Computed values

* monoclinic Se4Ta3Te2 (Cm): r2SCAN+D3(BJ) volume per atom 23.8 Å³/atom